Computed values

1. Y<sub>2</sub>CaH<sub>6</sub> (Immm, No. 71): r²SCANh E<sub>f</sub> -0.75 eV/atom